First-principles data

Co incorporated on the Si sublattice in 4H-SiC (4H polytype, hexagonal (h) Si site, charge +1) was studied in r2SCAN, where its smallest eigenvalue of the on-site force-constant matrix of Co equals 21.4 eV/Å², its on-site IFC of Co (intermediate axis) equals 21.4 eV/Å² and its largest eigenvalue of the on-site force-constant matrix of Co equals 21.5 eV/Å².
Co on B's site in BN (F-43m) (charge -1, 3 unpaired electrons) was studied in r2SCAN, where its isotropic on-site force constant of Co equals 31.0 eV/Å².
Within HSE06, Co incorporated on the In sublattice in cubic InP (F-43m) (charge -1, 3 unpaired electrons) is found to have an isotropic on-site force constant of Co of 8.0 eV/Å².